DFT results

[ωB97M-V//ωB97X-D3(BJ)] gaseous HO2, name: hydroperoxyl radical (remark: not checked against measurements): IE_v = 11.53 eV, E(neutral) − E(anion) with both at the neutral equilibrium geometry = 0.41 eV, vertical photodetachment energy of the anion = 1.35 eV
[harmonic transition-state theory on r²SCAN+rVV10//rev-vdW-DF2] C–N cleavage step CN(ad) → C(ad) + N(ad) on Ru(0001) initially covered with 5.9 × 10¹⁴ N atoms per cm², 1.02 nm² cell (remark: the same calculation in rev-vdW-DF2 missed its lab check on clean surfaces' barriers): base-10 logarithm of the forward reaction rate constant in s⁻¹ at 200 °C = -13.3, base-10 logarithm of the forward reaction rate constant in s⁻¹ at 300 °C = -8.8, base-10 logarithm of the forward reaction rate constant in s⁻¹ at 400 °C = -5.6, log₁₀(k_−1/s⁻¹), reverse step, per site with θ = 1 for each reacting adsorbate, T = 300 °C = -3.1
[PBEsol ΔSCF on r²SCAN+rVV10 geometries] hydrogen-passivated Si0.5Ge0.5(100)-2×1 surface (one H on each dimer atom), Hf atom (bonded to 4 Cl and H) of intact adsorbed HfCl4, coverage 0.82 per nm² (remark: its lab check passed, but had no case like this; one random arrangement of the alloy; its calibration, in a metal, may not carry over; less sure, as electrons probably drifted into a level that the hole pulls down; less sure for a transition metal in a compound): Hf 4f7/2 binding energy (referenced to the vacuum level of the adsorbate-free surface, calibrated to one measured line) = 21.91 eV
[r²SCAN+rVV10] clean TiN(100) surface, dicarbonyl(methylcyclopentadienyl)(nitrosyl)molybdenum adsorbed on a full inhibitor layer of acetic acid (bound by AcOH → C2H3O2* + ½ H2; 5.6 per nm²), 1.78 nm² cell: closest H···H contact between the adsorbed molecule and the inhibitor layer = 2.34 Å, height of the precursor Mo atom above the topmost heavy atom of the undisturbed layer = 3.4 Å, q_Bader of the adsorbed molecule = -0.03 e
[r²SCAN+rVV10] acetic acid adsorbed on Si(110), with one H on each top Si atom, coverage 0.80 per nm², intact (remark: at best metastable, as a reacted form is lower in r2SCAN+rVV10): minimum nonbonded H(ads)···H(surf) distance = 2.05 Å, largest Δd(C-H) on adsorption = 0.006 Å, largest Δd(C-O) on adsorption = -0.003 Å, largest Δd(O-H) on adsorption = 0.003 Å
[r²SCAN+rVV10] SiMe2(NMe2)2 adsorbed on bare amorphous InGaZnO4, coverage 0.86 per nm², intact (remark: one small patch, and a learned potential made the glass): Bader charge on the adsorbate (net, positive for electron loss) = 0.21 e, vacuum-level change caused by the adsorbate = -1.91 eV
[r²SCAN+rVV10] HBr adsorbed on monolayer MoS2 (freestanding), coverage 0.72 per nm², intact: shortest donor-H-to-acceptor distance in Br-H···S hydrogen bonds from the adsorbate = 2.45 Å, largest Δd(Br-H) on adsorption = 0.010 Å
[scalar-relativistic r²SCAN] an isolated pair of neutral Al and Se atoms, lowest electronic state found, the interaction energy over the bare nuclei's repulsion (remark: not checked against measurements): φ(r = 0.5 Å) = 0.0707, φ(r = 0.7 Å) = 0.0330, φ(r = 0.8 Å) = 0.0227, φ(r = 0.9 Å) = 0.0161, φ(r = 1 Å) = 0.0117, φ(r = 1.1 Å) = 0.00862
[hybrid DFT (HSE06)] monoclinic hafnium oxide, W interstitial, charge +3, spin 1/2, about C1 symmetry, nucleus: O with 3 Hf at 2.12 to 2.40 Å and 1 W at 2.13 Å, 2.13 Å from the atom with the most spin: principal component of A(¹⁷O) with the smallest absolute value = 1.27 MHz, ¹⁷O HFC principal value A_ii (second largest in magnitude) = 3.61 MHz, oxygen-17 hyperfine interaction tensor eigenvalue farthest from zero = -9.65 MHz, core-polarisation term of the isotropic ¹⁷O HFCC = 1.92 MHz
[r²SCAN+rVV10//rev-vdW-DF2] Al(CH3)2F* → Al(CH3)2* + F* on Mo(110) (remark: the same calculation in rev-vdW-DF2 missed its lab check; a pose with a barely broken bond is lower): E_TS − E_IS, with the adsorbed reactant as initial state = 0.54 eV
[scalar-relativistic Hartree-Fock] cobalt–technetium neutral-atom pair in isolation, lowest electronic state found, relative to the separate atoms (remark: not checked against measurements): two-body interaction energy at 0.25 Å separation = 11738.0 eV, two-body interaction energy at 0.3 Å separation = 7534.9 eV, two-body interaction energy at 0.35 Å separation = 5054.3 eV, two-body interaction energy at 0.4 Å separation = 3517.1 eV, two-body interaction energy at 0.45 Å separation = 2505.2 eV, two-body interaction energy at 0.5 Å separation = 1834.5 eV
[ωB97M-V//ωB97X-D3(BJ)] gas-phase dissociative electron attachment e⁻ + ZrCl(NMe2) → ZrCl + NMe2⁻ (remark: not checked against measurements; a ground state's spin is unsure): thermochemical threshold at 0 K = 3.49 eV
[scalar-relativistic PBE0] hafnium–lead neutral-atom pair in isolation, lowest electronic state found, relative to the separate atoms (remark: not checked against measurements; lacks spin-orbit coupling, which matters here): two-body interaction energy at 1.2 Å separation = 141.8 eV, two-body interaction energy at 1.3 Å separation = 94.34 eV, two-body interaction energy at 1.4 Å separation = 62.94 eV, two-body interaction energy at 1.5 Å separation = 42.03 eV, two-body interaction energy at 1.6 Å separation = 27.72 eV, two-body interaction energy at 1.8 Å separation = 11.28 eV
[HSE06 on r²SCAN geometries (VASP)] GaP in F-43m, Y on Ga's site at the antiphase boundary on (110), after sliding sideways from the ideal structure, charge 0, relative to its site in the bulk (remark: not checked against measurements; the reference site may not be converged): relative energy of the site adjacent to 3 P and 1 Ga atoms at a distance of 0.9 Å from the middle of the fault = 0.792 eV, segregation energy at a site with 4 phosphorus neighbours, 2.9 Å from the fault centre = -0.272 eV
[transition-state theory on HSE06-D3(BJ)//r²SCAN+rVV10] amorphous SiO2 surface bearing 4.1 OH groups per nm², reaction O-H* + MoO2Cl2 → O-MoO2Cl* + HCl at a full inhibitor layer of hexamethyldisilazane (bound by SiMe3(NHSiMe3) + H* → SiC3H9* + SiC3H11N; 2.8 per nm²), less one molecule per cell,, 1.45 nm² cell, gas at 10 Pa (remark: not checked against measurements; one patch of a glass that a learned potential made; the slab has a lower form; with estimated vibrations): lg(r_net / s⁻¹) per site, competing pathways excluded, T = 250 °C = -1.9, lg(r_net / s⁻¹) per site, competing pathways excluded, T = 400 °C = -1.5, lg(r_net / s⁻¹) per site, competing pathways excluded, T = 550 °C = -1.3
[r²SCAN+rVV10] LaScO3 in its perovskite form, (001) film at -2% biaxial strain, space group P21/m, pseudocubic axes a ≤ b (remark: not checked against measurements): a = 3.961 Å, unit-cell dimension b = 3.961 Å, lattice constant c = 4.112 Å, volume per formula unit = 64.50 Å^3, mean metal–anion–metal bridging angle between octahedra = 148.9 degrees, largest cell-angle deviation Δθ_max from 90° = 0.9 degrees
[PBE0-D3(BJ)//ωB97X-D3(BJ)] gas-phase dissociative electron attachment e⁻ + SiMe3(NH2) → SiMe3⁻ + NH2 (remark: not checked against measurements): thermochemical threshold at 0 K = 3.72 eV
[TASK on r²SCAN geometries] SnO2 (P42/mnm) with Sb on 4.17% of the Sn sites (1.1×10²¹ cm⁻³), periodic array of neutral dopants, at the undoped r2SCAN lattice, no spin-orbit coupling (remark: the same calculation in HSE06 missed its lab check; the Fermi level is uncertain): height of the Fermi level above the valence band top = 3.677 eV, optical band gap widening = 1.219 eV
[r²SCAN+rVV10//rev-vdW-DF2] reaction Ir(acac)(CO)2* + O* → Ir(CO)2* + CH3C(O)2CHC(CH3)O* on Ir(211), acac: acetylacetonate (remark: this method puts whole depositions too far uphill): reaction energy at infinite separation of the adsorbed species = 0.56 eV
[DFT (r2SCAN)] interstitial Be in amorphous W2N, relaxed from the largest voids, mean over sites (remark: a learned potential made the glass): local moment on the Be atom at its resting site = 0.0 Bohr magnetons, relaxed NN distance around Be = 1.67 Å
[DFT (r2SCAN)] CaPdIn2 in Cmcm, r2SCAN structure, axes a < c < b: specific Sharvin conductance, (001) plane = 0.553 ×10¹⁵ S/m², specific Sharvin conductance, (100) plane = 0.474 ×10¹⁵ S/m², specific Sharvin conductance, (010) plane = 0.378 ×10¹⁵ S/m², specific Sharvin conductance, (110) plane = 0.466 ×10¹⁵ S/m², specific Sharvin conductance, (101) plane = 0.493 ×10¹⁵ S/m², specific Sharvin conductance, (011) plane = 0.512 ×10¹⁵ S/m²
[DFT (PBEsol)] monoclinic (P21/c) ZrO2 with Ga on 6.25% of the cation sites and compensating vacancies on 1.56% of the O sites, stress-free, one quasi-random Zr30Ga2O63 cell (remark: not checked against measurements): tr(ε_∞)/3 = 5.22
[DD-PBE0] self-trapped holes (a peroxide at charge +2) in amorphous Ga-Zn oxide (Ga:Zn = 5:1), on atoms within a few Å of an O site at the top of the valence band, originally bonded to Ga at 1.75 Å, Ga at 1.79 Å, Fermi level at the conduction band minimum, against the perfect film (remark: a learned potential made the glass; not checked against measurements, and a related check on crystals missed; a single hole may be bound too weakly; one site in one model): energy of formation for charge state +1 = 3.20 eV
[hybrid DFT (HSE06)] freestanding monolayer β-antimonene with one adsorbed Cl atom: ground-state charge for electron chemical potential at midgap = -1 e, maximum stable defect charge q_max = 1 e, stable charge state, min. = -1 e
[DFT (r2SCAN)] interstitial Sr in amorphous Si3N4, charge 0, mean over cells (remark: not checked against measurements; a learned potential made the glass; the guest binds to a flaw of the glass in some cells; a lower path may be missing): energy barrier to migrate 10 Å from the most stable site = 6.59 eV
[r²SCAN-D4//ωB97X-D3(BJ)] WBr4 + Cl⁻ channel of DEA to gaseous WClBr4 (remark: not checked against measurements): thermochemical threshold at 0 K = -0.76 eV
[optB88-vdW//rev-vdW-DF2] reaction AlH(Cp)* → AlH* + (Cp)* on Al/Sc-terminated Al3Sc(111) (remark: this method puts whole depositions too far uphill): reaction energy at infinite separation of the adsorbed species = -0.47 eV
[RPBE//rev-vdW-DF2] the reaction W(CH3)6* → W(CH3)5* + CH3* on W(110) (remark: the reactant is unbound in this method, so this means little): E_TS − E_IS, with the adsorbed reactant as initial state = 0.17 eV
[HISS] beta-silicon nitride, Si self-interstitial, net spin 1 μB at charge -3 and 0 μB at charge -4, in a metastable form at charge -4 (remark: an unsure charge correction; such values missed their lab check): vertical optical transition energy for electron ionization at q = -4 = 1.04 eV, vertical emission energy for radiative capture of a hole by the defect in charge state -4 = 5.59 eV
[DFT (r2SCAN)] In-Ga-Zn oxide (amorphous, 2:1:2 metal atomic ratio), In atom (bonded to 5 O; 3.31 Å from the defect) at interstitial H (charge -1; as H on metal; nearest metals Zn at 1.8 Å, In at 1.9 Å, Zn at 2.4 Å, In at 3.3 Å and Zn at 3.4 Å) (remark: not checked against measurements; a learned potential made the glass; usually not the lowest form at this charge; without the cell's charged background, about 0.2 eV higher per unit of positive charge; with the core hole its sign may differ): initial-state In 1s core-level shift (CLS) from the mean In binding energy in the defect-free film = 0.17 eV, In 1s binding energy shift in the initial-state approximation, relative to the same atom without the defect = -0.04 eV
[DFT (r2SCAN)] TaSi2 (tantalum disilicide) in P6222, Na interstitial (remark: not checked against measurements; it pushes an atom of Si off its site): heat of solution of Na from bulk sodium = 6.74 eV
[transition-state theory with Eckart tunneling on CCSD(T)//ωB97X-D3(BJ)] gas-phase oxidative-addition pathway from RhCl(CO) + CH3CH2I to Rh(C2H5)ClI(CO) (remark: the same calculation in ωB97M-V missed its lab check on rates; needs a change of spin, so may be far slower; overstated, as the saddle lies below the reactants; may be far slower at low pressure; backside and radical paths weren't searched; its basis overbinds saddles with such heavy atoms, so the barrier is probably too low): log10 of the HPL rate coefficient (cm³ molecule⁻¹ s⁻¹) on the singlet PES at 100 °C = -9.6, log10 of the HPL rate coefficient (cm³ molecule⁻¹ s⁻¹) on the singlet PES at 200 °C = -9.6, log10 of the HPL rate coefficient (cm³ molecule⁻¹ s⁻¹) on the singlet PES at 300 °C = -9.8, log10 of the HPL rate coefficient (cm³ molecule⁻¹ s⁻¹) on the singlet PES at 400 °C = -10.2